Q: What does HSE06-D3(BJ)//r2SCAN+rVV10 give for the reaction [C2H3O2]* + Ru(tmm)(CO)3 → [C2H3O2]Ru(tmm)(CO)2* + CO (Ru(tmm)(CO)3 = tricarbonyl(trimethylenemethane)ruthenium) at a full inhibitor layer of acetic acid (bound by AcOH + OH* → C2H3O2* + H2O; 3.4 per nm²) on amorphous WO3 with 4.1 × 10¹⁴ OH/cm² (model of W native oxide) (1.46 nm² supercell) (remark: not checked against measurements; an unconfirmed saddle; one patch of a glass that a learned potential made)?
A: The transition-state level, with the zero of energy at the separated reactants is 1.22 eV and the E_TS − E_IS, with the adsorbed state as initial state (IS) is 2.09 eV.

Task: estimate the r2SCAN on r2SCAN+rVV10 geometries result for a free-standing brookite TiO2(001) slab with 2 cation layers (indices in the a, b, c = 9.2, 5.4, 5.1 Å setting, adsorbate-free) (remark: not checked against measurements; these methods wrongly put other TiO2 phases below rutile).
Answer: E_bulk(parent crystal) − E_bulk(rutile, P42/mnm) -28.7 meV per cation

Task: estimate the HSE06 on r2SCAN geometries result for a metal with a share of the trapped electrons at an O vacancy holding one H (charge -1; with two electrons trapped on metals) in amorphous mixed oxide of indium, gallium and zinc in the atomic proportions 1:3:2 (remark: such values missed their lab check; a learned potential made the glass; most sites may ionize in a larger cell; some sites include a lasting rearrangement of the glass; most sites are probably less stable than at charge +1).
Answer: average magnitude of C_Q(⁶⁷Zn) over 5 such Zn sites 24.4 MHz, smallest absolute ⁶⁷Zn NQCC (C_Q) of 5 sites with Zn in that position 13.1 MHz, ⁶⁷Zn C_Q magnitude (max of 5 Zn sites) 45.9 MHz and spread (1 s.d.) in the absolute value of the nuclear quadrupole coupling constant C_Q of ⁶⁷Zn among 5 sites where the atom is zinc 13.3 MHz

Task: estimate the DFT (LDA) result for a single SnSe sheet adopting the SnS crystal structure (+2% armchair strain, transverse lattice parameter fixed, optimized from a polar starting geometry) (remark: not checked against measurements).
Answer: 2D membrane stress in the armchair (AC) direction (+ tensile, − compressive) 0.72 N/m and 2D stress σ along the zigzag direction (σ > 0 for tension) 0.52 N/m